Relaxed structures from a DFT study of Se on Ge's site at the perfect screw dislocation in Ge (Fd-3m)

They can include metastable forms and reference structures, such as a clean host or a free molecule. Learned potentials proposed many of the starting structures, and made any amorphous part.

The defect in the dipole's cell (Ge575Se, charge -1, net moment 1 μB), relaxed in r2SCAN:
576
Lattice="21.2816 -19.7002 2.0054 20.7081 19.7002 -2.014 0 0 16.0607" pbc="T T T"
Ge 30.178 10.251 -0.993
Ge 27.848 9.464 -0.768
Ge 13.866 6.913 -0.671
Ge 13.867 9.376 -0.747
Ge 25.54 6.181 -0.558
Ge 16.186 10.215 -0.593
Ge 23.18 10.284 -0.565
Ge 16.177 12.677 -0.562
Ge 25.488 13.589 -0.602
Ge 18.56 6.139 -0.494
Ge 20.876 6.982 -0.48
Ge 20.861 9.442 -0.525
Ge 23.167 12.746 -0.512
Ge 18.495 13.513 -0.475
Ge 18.596 3.681 -0.346
Ge 18.464 15.973 -0.336
Ge 20.772 16.824 -0.307
Ge 14.196 -0.474 0.048
Ge 28.18 -0.348 0.048
Ge 16.456 0.379 -0.036
Ge 40.775 0.404 0.012
Ge 20.694 19.28 -0.047
Ge 5.831 0.471 0.094
Ge 33.43 0.327 0.174
Ge 25.778 -3.652 0.401
Ge 14.12 -2.937 0.373
Ge 5.713 2.92 0.379
Ge 36.055 3.643 0.436
Ge 30.572 0.492 0.492
Ge 28.101 -2.799 0.553
Ge 33.743 2.783 0.631
Ge 8.048 3.67 0.63
Ge 11.839 -3.874 0.67
Ge 8.048 6.15 0.728
Ge 11.829 -6.294 0.753
Ge 30.458 -6.953 0.851
Ge 31.361 6.973 0.896
Ge 10.361 9.426 0.992
Ge 31.363 9.433 0.965
Ge 9.475 -6.988 1.091
Ge 32.747 -6.042 1.142
Ge 10.364 6.957 1.08
Ge 32.74 -3.495 1.205
Ge 29.017 6.244 1.217
Ge 12.686 10.238 1.194
Ge 29.022 3.814 1.283
Ge 26.682 10.286 1.287
Ge 7.063 -2.776 1.444
Ge 12.758 2.797 1.4
Ge 15.056 6.106 1.381
Ge 17.363 9.405 1.43
Ge 24.355 9.467 1.424
Ge 26.676 12.756 1.351
Ge 15.001 13.512 1.424
Ge 15.078 3.645 1.542
Ge 22.051 6.166 1.535
Ge 17.375 6.945 1.484
Ge 24.368 7.005 1.456
Ge 19.682 10.244 1.48
Ge 19.667 12.703 1.524
Ge 21.981 13.546 1.52
Ge 4.748 -3.642 1.568
Ge 35.103 -2.844 1.568
Ge 26.74 2.901 1.593
Ge 10.757 -0.568 1.678
Ge 19.774 2.858 1.696
Ge 22.082 3.705 1.671
Ge 21.946 16.004 1.666
Ge 34.987 -0.392 1.941
Ge 26.757 0.434 1.893
Ge 17.554 -0.451 2.031
Ge 24.465 -0.397 1.979
Ge 2.274 0.437 1.995
Ge 12.976 0.37 1.963
Ge 19.858 0.403 1.974
Ge 37.312 0.402 2.031
Ge 6.971 -0.342 2.122
Ge 20.027 -16.84 2.289
Ge 22.336 -15.987 2.305
Ge 22.251 -3.694 2.298
Ge 17.604 -2.908 2.273
Ge 24.56 -2.844 2.337
Ge 22.317 -13.528 2.438
Ge 19.962 -6.996 2.438
Ge 22.276 -6.152 2.445
Ge 15.295 -3.752 2.381
Ge 37.261 2.848 2.381
Ge 4.54 3.738 2.392
Ge 17.657 -12.756 2.489
Ge 24.634 -12.687 2.511
Ge 17.653 -10.296 2.535
Ge 24.635 -10.225 2.541
Ge 19.97 -9.455 2.486
Ge 15.306 -6.209 2.525
Ge 15.338 -13.593 2.591
Ge 26.96 -6.92 2.611
Ge 10.627 -2.893 2.617
Ge 12.989 -9.493 2.745
Ge 26.952 -9.379 2.678
Ge 12.992 -7.043 2.747
Ge 29.322 -3.643 2.675
Ge 32.541 3.689 2.715
Ge 29.296 -6.116 2.803
Ge 9.202 3.004 2.763
Ge 32.543 6.145 2.845
Ge 30.178 10.269 3.028
Ge 9.103 0.594 3.051
Ge 30.111 0.618 3.087
Ge 33.959 -6.989 3.165
Ge 8.3 -6.129 3.17
Ge 11.552 6.114 3.158
Ge 8.316 -3.655 3.289
Ge 31.622 -2.819 3.313
Ge 30.195 3.032 3.261
Ge 11.556 3.642 3.308
Ge 13.875 6.939 3.338
Ge 27.851 7.017 3.279
Ge 13.864 9.407 3.254
Ge 27.848 9.477 3.273
Ge 16.189 10.223 3.416
Ge 23.175 10.275 3.447
Ge 16.175 12.684 3.443
Ge 25.483 13.575 3.401
Ge 18.552 6.132 3.518
Ge 25.533 6.194 3.462
Ge 20.87 6.975 3.53
Ge 20.856 9.435 3.487
Ge 23.163 12.736 3.5
Ge 18.493 13.519 3.538
Ge 36.264 -3.726 3.566
Ge 3.542 -2.839 3.638
Ge 16.272 2.82 3.611
Ge 25.555 3.734 3.585
Ge 38.58 -2.898 3.694
Ge 23.249 2.891 3.702
Ge 18.586 3.671 3.663
Ge 18.468 15.98 3.679
Ge 20.775 16.826 3.712
Ge 27.979 -0.329 3.934
Ge 3.372 -0.395 3.99
Ge 21.03 -0.419 4.006
Ge 38.536 -0.442 3.969
Ge 16.32 0.374 3.984
Ge 23.319 0.435 3.963
Ge 40.836 0.406 4.014
Ge 20.7 19.28 4.005
Ge 14 -0.488 4.097
Ge 33.985 0.39 4.089
Ge 5.633 0.455 4.072
Ge 23.515 -16.809 4.283
Ge 18.865 -16.016 4.337
Ge 18.772 -3.727 4.299
Ge 21.078 -2.874 4.27
Ge 18.795 -6.184 4.439
Ge 25.753 -3.642 4.412
Ge 14.118 -2.937 4.386
Ge 31.769 -0.538 4.399
Ge 5.71 2.918 4.394
Ge 18.837 -13.558 4.473
Ge 25.807 -13.505 4.521
Ge 21.153 -12.716 4.458
Ge 21.145 -10.257 4.496
Ge 23.463 -9.416 4.533
Ge 16.481 -7.023 4.521
Ge 23.456 -6.955 4.478
Ge 28.067 -2.776 4.528
Ge 36.067 3.657 4.454
Ge 14.167 -12.771 4.645
Ge 16.484 -9.481 4.559
Ge 25.775 -6.109 4.572
Ge 11.784 -3.685 4.646
Ge 33.748 2.818 4.611
Ge 28.129 -12.69 4.691
Ge 14.169 -10.319 4.706
Ge 28.131 -10.232 4.7
Ge 7.991 3.854 4.684
Ge 11.784 -6.164 4.754
Ge 8.002 6.273 4.758
Ge 30.46 -9.448 4.95
Ge 30.469 -6.987 4.871
Ge 31.35 6.975 4.912
Ge 10.366 9.419 5.008
Ge 31.355 9.435 4.981
Ge 9.468 -6.965 5.118
Ge 10.358 6.961 5.088
Ge 32.821 -6.28 5.185
Ge 32.839 -3.857 5.232
Ge 12.701 10.189 5.244
Ge 29.028 6.187 5.259
Ge 26.662 10.312 5.303
Ge 7.071 -2.818 5.428
Ge 12.769 2.76 5.447
Ge 29.023 3.722 5.353
Ge 15.052 6.097 5.394
Ge 17.361 9.403 5.444
Ge 24.347 9.469 5.442
Ge 26.659 12.769 5.372
Ge 17.374 6.939 5.501
Ge 24.355 7.009 5.474
Ge 19.682 10.243 5.495
Ge 19.667 12.705 5.539
Ge 15.017 13.483 5.455
Ge 21.986 13.547 5.535
Ge 4.752 -3.664 5.572
Ge 35.113 -2.923 5.594
Ge 26.706 2.922 5.612
Ge 15.085 3.628 5.561
Ge 22.041 6.169 5.55
Ge 9.068 0.546 5.694
Ge 19.763 2.86 5.709
Ge 22.071 3.71 5.686
Ge 21.952 16.008 5.684
Ge 26.782 0.469 5.907
Ge 17.551 -0.452 5.996
Ge 35.185 -0.466 5.993
Ge 6.848 -0.392 5.99
Ge 24.483 -0.389 6.006
Ge 19.838 0.404 5.961
Ge 37.443 0.381 6.044
Ge 12.862 0.326 6.127
Ge 2.289 0.434 6.068
Ge 20.047 -16.84 6.301
Ge 22.352 -15.994 6.318
Ge 22.248 -3.69 6.315
Ge 17.592 -2.907 6.28
Ge 15.288 -3.756 6.4
Ge 24.557 -2.838 6.358
Ge 37.277 2.826 6.383
Ge 4.54 3.734 6.405
Ge 22.328 -13.534 6.452
Ge 17.661 -12.749 6.506
Ge 24.642 -12.694 6.527
Ge 19.971 -9.452 6.504
Ge 19.962 -6.993 6.457
Ge 15.304 -6.213 6.533
Ge 22.277 -6.15 6.461
Ge 15.342 -13.584 6.614
Ge 17.654 -10.291 6.552
Ge 24.633 -10.236 6.555
Ge 26.949 -6.959 6.616
Ge 29.266 -3.677 6.649
Ge 9.201 2.87 6.631
Ge 12.98 -9.487 6.731
Ge 26.959 -9.424 6.685
Ge 12.982 -7.029 6.712
Ge 32.509 3.645 6.733
Ge 29.273 -6.145 6.803
Ge 10.63 -3.02 6.78
Ge 32.523 6.12 6.85
Ge 31.736 -0.629 6.983
Ge 30.171 10.264 7.043
Ge 10.73 -0.611 7.064
Ge 33.992 -7.065 7.238
Ge 8.279 -6.124 7.196
Ge 31.624 -3.047 7.164
Ge 11.531 6.103 7.168
Ge 8.278 -3.656 7.339
Ge 11.514 3.631 7.294
Ge 27.83 7.046 7.268
Ge 13.873 9.357 7.284
Ge 27.836 9.492 7.272
Ge 30.183 2.906 7.353
Ge 13.87 6.901 7.359
Ge 16.188 10.206 7.439
Ge 25.487 13.587 7.431
Ge 18.56 6.14 7.538
Ge 25.523 6.198 7.477
Ge 20.859 9.441 7.507
Ge 23.178 10.283 7.468
Ge 16.18 12.667 7.474
Ge 23.165 12.745 7.521
Ge 36.288 -3.759 7.588
Ge 3.559 -2.845 7.648
Ge 16.29 2.831 7.64
Ge 25.54 3.741 7.615
Ge 20.876 6.981 7.553
Ge 18.495 13.509 7.561
Ge 38.589 -2.91 7.721
Ge 23.234 2.893 7.718
Ge 18.598 3.681 7.687
Ge 18.464 15.969 7.707
Ge 20.77 16.82 7.731
Ge 33.847 0.317 7.947
Ge 38.544 -0.458 8.026
Ge 3.505 -0.397 8.027
Ge 20.979 -0.42 8.014
Ge 27.81 -0.395 8.009
Ge 16.463 0.384 7.996
Ge 23.274 0.436 7.964
Ge 20.682 19.273 8.015
Ge 14.201 -0.471 8.08
Ge 40.819 0.403 8.052
Ge 5.826 0.466 8.129
Ge 30.016 0.572 8.212
Ge 23.514 -16.809 8.312
Ge 18.873 -16.02 8.345
Ge 18.758 -3.725 8.311
Ge 21.062 -2.876 8.283
Ge 25.741 -3.671 8.423
Ge 14.122 -2.934 8.404
Ge 5.709 2.914 8.411
Ge 18.841 -13.562 8.484
Ge 25.809 -13.509 8.545
Ge 21.154 -12.722 8.468
Ge 21.143 -10.264 8.508
Ge 23.46 -9.424 8.547
Ge 16.468 -7.027 8.538
Ge 23.449 -6.966 8.492
Ge 18.782 -6.185 8.453
Ge 28.056 -2.826 8.549
Ge 36.069 3.624 8.45
Ge 16.474 -9.487 8.575
Ge 25.768 -6.133 8.579
Ge 33.753 2.759 8.582
Ge 14.148 -12.769 8.66
Ge 14.147 -10.301 8.717
Ge 28.124 -10.225 8.745
Ge 11.841 -3.871 8.702
Ge 8.044 3.662 8.661
Ge 28.122 -12.676 8.757
Ge 11.829 -6.29 8.785
Ge 8.044 6.14 8.759
Ge 30.46 -6.994 8.876
Ge 31.354 6.974 8.927
Ge 30.461 -9.456 8.964
Ge 10.357 9.406 9.025
Ge 31.36 9.435 8.994
Ge 9.473 -6.978 9.126
Ge 10.36 6.942 9.112
Ge 32.797 -6.246 9.193
Ge 32.825 -3.799 9.213
Ge 12.695 10.178 9.248
Ge 28.998 3.855 9.332
Ge 29.002 6.277 9.253
Ge 26.678 10.293 9.331
Ge 12.758 2.799 9.433
Ge 15.054 6.11 9.421
Ge 26.674 12.761 9.389
Ge 7.062 -2.775 9.476
Ge 17.375 6.943 9.519
Ge 24.365 7.009 9.499
Ge 17.362 9.403 9.466
Ge 24.352 9.47 9.461
Ge 19.68 10.243 9.514
Ge 15 13.482 9.471
Ge 4.747 -3.644 9.602
Ge 35.112 -2.946 9.598
Ge 26.718 2.916 9.62
Ge 15.077 3.647 9.578
Ge 22.049 6.167 9.573
Ge 19.665 12.702 9.561
Ge 21.98 13.545 9.554
Ge 10.759 -0.565 9.708
Ge 19.774 2.859 9.735
Ge 22.083 3.706 9.717
Ge 21.944 16.003 9.704
Ge 35.017 -0.494 9.949
Ge 24.385 -0.397 10.026
Ge 2.265 0.431 10.043
Ge 12.978 0.372 9.995
Ge 19.858 0.405 10.024
Ge 37.32 0.368 10.039
Ge 26.646 0.452 9.959
Ge 17.554 -0.449 10.072
Ge 6.97 -0.342 10.156
Ge 20.038 -16.842 10.321
Ge 22.343 -15.989 10.337
Ge 22.234 -3.701 10.324
Ge 17.603 -2.908 10.308
Ge 15.294 -3.752 10.414
Ge 24.535 -2.847 10.361
Ge 37.249 2.82 10.407
Ge 4.536 3.732 10.425
Ge 22.319 -13.531 10.469
Ge 17.655 -12.766 10.516
Ge 24.633 -12.694 10.541
Ge 19.965 -9.463 10.516
Ge 19.954 -7.003 10.468
Ge 22.267 -6.159 10.473
Ge 15.333 -13.607 10.613
Ge 17.647 -10.304 10.564
Ge 24.629 -10.235 10.571
Ge 26.944 -6.943 10.634
Ge 15.305 -6.209 10.557
Ge 10.627 -2.89 10.647
Ge 26.945 -9.397 10.705
Ge 29.278 -3.688 10.669
Ge 32.559 3.641 10.711
Ge 12.987 -9.493 10.776
Ge 12.991 -7.043 10.778
Ge 29.279 -6.155 10.815
Ge 30.077 0.585 10.765
Ge 9.2 3.004 10.796
Ge 32.547 6.111 10.854
Ge 9.102 0.595 11.083
Ge 30.179 10.267 11.06
Ge 33.977 -7.073 11.233
Ge 8.299 -6.124 11.204
Ge 31.64 -3.042 11.169
Ge 30.221 2.971 11.235
Ge 11.55 6.113 11.194
Ge 8.315 -3.651 11.322
Ge 11.554 3.642 11.342
Ge 27.863 7.006 11.334
Ge 13.862 9.403 11.316
Ge 27.852 9.471 11.314
Ge 13.873 6.935 11.387
Ge 25.482 13.578 11.436
Ge 25.539 6.19 11.502
Ge 20.856 9.435 11.521
Ge 16.188 10.218 11.456
Ge 23.174 10.276 11.483
Ge 16.174 12.677 11.49
Ge 23.163 12.737 11.533
Ge 36.256 -3.757 11.622
Ge 16.271 2.821 11.646
Ge 25.574 3.73 11.639
Ge 18.552 6.132 11.553
Ge 20.869 6.975 11.567
Ge 18.49 13.519 11.575
Ge 38.562 -2.909 11.737
Ge 3.54 -2.84 11.672
Ge 23.264 2.888 11.746
Ge 18.585 3.671 11.7
Ge 18.456 15.979 11.72
Ge 20.765 16.826 11.746
Ge 31.83 -0.693 11.803
Ge 28.016 -0.352 11.894
Ge 3.373 -0.396 12.03
Ge 16.319 0.374 12.022
Ge 23.337 0.435 12.045
Ge 20.677 19.28 12.039
Ge 13.998 -0.488 12.131
Ge 38.443 -0.458 12.05
Ge 21.041 -0.418 12.063
Ge 33.981 0.368 12.084
Ge 40.77 0.39 12.068
Ge 5.633 0.457 12.107
Ge 23.511 -16.815 12.32
Ge 18.775 -3.729 12.333
Ge 21.084 -2.875 12.309
Ge 18.854 -16.032 12.364
Ge 25.74 -3.655 12.421
Ge 14.118 -2.936 12.418
Ge 5.71 2.92 12.428
Ge 18.83 -13.571 12.502
Ge 21.146 -12.726 12.487
Ge 21.138 -10.265 12.525
Ge 23.448 -6.964 12.506
Ge 18.795 -6.188 12.471
Ge 28.052 -2.8 12.532
Ge 36.057 3.638 12.483
Ge 25.802 -13.512 12.553
Ge 16.481 -9.488 12.589
Ge 23.456 -9.426 12.563
Ge 16.48 -7.028 12.552
Ge 25.765 -6.122 12.594
Ge 33.735 2.805 12.64
Ge 14.166 -12.786 12.67
Ge 28.124 -12.699 12.721
Ge 14.166 -10.33 12.733
Ge 28.122 -10.244 12.73
Ge 11.783 -3.685 12.676
Ge 7.991 3.857 12.717
Ge 11.784 -6.164 12.785
Ge 8.001 6.277 12.79
Ge 30.442 -7.007 12.899
Ge 31.369 6.95 12.935
Ge 30.451 -9.463 12.977
Ge 10.36 9.43 13.043
Ge 31.361 9.417 13.003
Ge 9.468 -6.965 13.149
Ge 10.356 6.968 13.122
Ge 32.793 -6.308 13.212
Ge 32.812 -3.887 13.205
Ge 29.068 6.112 13.284
Ge 12.683 10.231 13.292
Ge 26.666 10.308 13.338
Ge 29.106 3.616 13.402
Ge 15.052 6.094 13.434
Ge 26.66 12.766 13.404
Ge 7.071 -2.814 13.458
Ge 12.767 2.76 13.479
Ge 17.373 6.939 13.534
Ge 24.362 7.005 13.51
Ge 17.362 9.402 13.479
Ge 24.35 9.466 13.474
Ge 19.682 10.244 13.527
Ge 15.004 13.5 13.488
Ge 4.752 -3.662 13.605
Ge 35.059 -2.924 13.624
Ge 26.761 2.893 13.646
Ge 15.084 3.626 13.596
Ge 22.045 6.167 13.583
Ge 19.669 12.705 13.57
Ge 21.987 13.55 13.565
Ge 9.071 0.549 13.725
Ge 19.769 2.858 13.743
Ge 22.079 3.709 13.722
Ge 21.953 16.011 13.711
Se 30.9 -0.786 14.048
Ge 17.554 -0.455 14.032
Ge 6.853 -0.388 14.021
Ge 19.841 0.403 14.005
Ge 26.972 0.453 13.989
Ge 24.609 -0.383 14.055
Ge 37.235 0.344 14.123
Ge 2.274 0.434 14.099
Ge 34.892 -0.497 14.164
Ge 12.857 0.325 14.159
Ge 20.023 -16.853 14.338
Ge 22.334 -16.006 14.35
Ge 22.271 -3.684 14.348
Ge 17.596 -2.909 14.313
Ge 15.29 -3.758 14.432
Ge 24.589 -2.835 14.392
Ge 37.232 2.805 14.433
Ge 4.537 3.738 14.437
Ge 22.316 -13.546 14.484
Ge 17.656 -12.758 14.535
Ge 19.971 -9.453 14.534
Ge 19.967 -6.992 14.488
Ge 22.284 -6.146 14.493
Ge 15.338 -13.597 14.641
Ge 24.631 -12.706 14.558
Ge 17.653 -10.296 14.582
Ge 24.62 -10.25 14.586
Ge 26.92 -6.984 14.644
Ge 15.305 -6.215 14.563
Ge 26.943 -9.442 14.714
Ge 12.982 -7.033 14.741
Ge 29.169 -3.737 14.664
Ge 9.203 2.873 14.662
Ge 12.983 -9.493 14.76
Ge 29.237 -6.188 14.836
Ge 10.628 -3.02 14.81
Ge 32.546 3.662 14.795
Ge 32.547 6.127 14.882
Ge 31.484 -2.98 15.007
Ge 10.728 -0.611 15.096
Ge 8.28 -6.126 15.227
Ge 11.531 6.109 15.199
Ge 33.959 -7.002 15.295
Ge 11.515 3.635 15.325
Ge 27.856 7.008 15.286
Ge 8.277 -3.656 15.367
Ge 30.285 2.79 15.434
Ge 36.25 -3.742 15.626
Ge 25.57 3.721 15.641
Ge 3.56 -2.84 15.676
Ge 16.29 2.825 15.668
Ge 23.257 2.886 15.744
Ge 38.56 -2.903 15.752
Ge 3.51 -0.392 16.048
Ge 21.018 -0.419 16.04
Ge 23.332 0.428 15.988
Ge 38.479 -0.448 16.053
Ge 23.509 -16.807 16.342
Ge 18.771 -3.721 16.341
Ge 21.08 -2.873 16.314
Ge 18.84 -16.038 16.378
Ge 18.827 -13.574 16.517
Ge 21.144 -12.728 16.498
Ge 21.142 -10.266 16.54
Ge 23.458 -6.959 16.526
Ge 18.79 -6.18 16.484
Ge 25.809 -13.503 16.577
Ge 16.481 -9.48 16.605
Ge 23.46 -9.421 16.578
Ge 16.474 -7.023 16.567
Ge 25.779 -6.119 16.614
Ge 14.162 -12.759 16.691
Ge 14.156 -10.295 16.746
Ge 28.125 -12.663 16.789
Ge 28.128 -10.208 16.778
Ge 30.467 -9.426 16.999
